First-principles data

At the r²SCAN on r²SCAN+rVV10 geometries level, an O atom (in C2HF3O2; bonded to H and C) of reacted CF3COOH (inserted into a surface Si-Si bond) on Si(100)-(2×1), with one OH and one H on each dimer, and every OH on the same side of the row (coverage 0.85 per nm²) (remark: other products may be lower) shows a Q_Bader of O (ground state) of -1.18 e, a final-state partial charge on O from Bader analysis, including the charge of the core hole of -0.78 e and a screening electrons gained by the adsorbate with the core hole (Bader count, which overstates charge transfer) of 0.23.
At the r²SCAN on r²SCAN+rVV10 geometries level, a surface O atom (bonded to 2 Al, and to Zn of the adsorbate; accepting an H bond from O; 0.1 Å below the adsorbate-free surface's top heavy atom) beside the adsorbed product of the step O-H* + ZnEt2 → O-ZnEt* + C2H6 on surface-hydroxylated (0001) α-Al₂O₃ (areal density of bridging OH = 15.3 nm⁻²) (surface coverage 0.73 nm⁻²) (remark: the product may have lower forms) shows a Q_Bader of O (ground state) of -1.50 e and a final-state partial charge on O from Bader analysis, including the charge of the core hole of -0.87 e.
According to r²SCAN on r²SCAN+rVV10 geometries, a surface O atom (bonded to Si, and to In of the adsorbate; 0.4 Å below the adsorbate-free surface's top heavy atom) beside the adsorbed product of the step In-O-H* + HfCl4 → In-O-HfCl3* + HCl (earlier: InMe3 binds at O-H and loses Me as CH4, then H2O replaces the grafted group's Me with OH, releasing CH4 (twice)) on (101) face of alpha-cristobalite SiO₂ carrying 4.9 hydroxyls per square nanometre as single silanols (surface coverage 0.61 nm⁻²) (remark: the product may have lower forms) has a Q_Bader of O (ground state) of -1.46 e and a final-state partial charge on O from Bader analysis, including the charge of the core hole of -0.83 e.
At the r²SCAN on r²SCAN+rVV10 geometries level, a surface O atom (bonded to 2 H and 2 Zn; donating an H bond to F, donating an H bond to O; 0.1 Å below the adsorbate-free surface's top heavy atom) beside reacted MoF6 (turned into F6MoO (with O from the slab, on In and Zn)) on amorphous InGaZnO4 with 6.9 OH per nm² (coverage 0.86 per nm²) (remark: one small patch, and a learned potential made the glass; the surface is metastable, as it has a lower form; other products may be lower) shows a Q_Bader of O (ground state) of -1.36 e and a final-state partial charge on O from Bader analysis, including the charge of the core hole of -0.91 e.
According to r²SCAN on r²SCAN+rVV10 geometries, a surface O atom (bonded to 2 H and Hf; donating an H bond to O, donating an H bond to S; 0.3 Å above the adsorbate-free surface's top heavy atom) beside reacted SOCl2 (split into ClO2S (with O from the slab, on Hf) and Cl (on Hf)) on amorphous HfO₂ with 6.7 OH groups/nm² (surface coverage 0.84 nm⁻²) (remark: one small patch, and a learned potential made the glass; other products may be lower) has a Q_Bader of O (ground state) of -1.30 e and a final-state partial charge on O from Bader analysis, including the charge of the core hole of -0.90 e.
At the DFT-r2SCAN level, an O atom (bonded to 3 Hf at 2.08 to 2.21 Å; 2.0 Å from the defect's centre; 5.0 Å into the amorphous HfO2 from the electrode's outer plane) at an O vacancy (4.2 Å into the amorphous HfO2 from the electrode's outer plane) in a stack of amorphous HfO₂ capacitor with TiN(001) electrodes and 5.2 excess O atoms per nm² (remark: one small model of the interface; the stack has a lower, rebuilt form; includes a wider rearrangement of the stack) shows a topological (Bader) charge of O in the ground state of -1.39 e and a screening charge (electrons gained) on the core-hole atom in bands within roughly 1 eV of E_F of 0.00.
According to DFT-r2SCAN, the C_O–F_O center in HfZrO₄ (space group No. 7) (polar orthorhombic phase, Hf and Zr in alternate (001) planes, charge +1, on the O site with 2 Zr at 2.04 to 2.16 Å and 1 Hf at 2.13 Å and the O site with 2 Hf at 2.04 to 2.13 Å and 1 Zr at 2.17 Å) has a Bader atomic charge at a single O site (distance to defect centre: 4.0 Å) of -1.30 e, a Bader atomic charge at a single O site (distance to defect centre: 5.0 Å) of -1.33 e and a Bader atomic charge at a single O site (distance to defect centre: 5.6 Å) of -1.32 e.
At the DFT-r2SCAN level, Ti on Ge's site in rutile GeO2 (space group P42/mnm) (charge 0) shows an O Bader charge averaged over 4 atoms located 1.9 Å from the center of the defect of -1.26 e, an O Bader charge averaged over 2 atoms located 2.0 Å from the center of the defect of -1.26 e, a Ge Bader charge averaged over 2 atoms located 2.9 Å from the center of the defect of 2.59 e, an O Bader charge averaged over 4 atoms located 3.3 Å from the center of the defect of -1.29 e, an O Bader charge averaged over 3 atoms located 3.4 Å from the center of the defect of -1.29 e and an O Bader charge averaged over 2 atoms located 5.2 Å from the center of the defect of -1.29 e.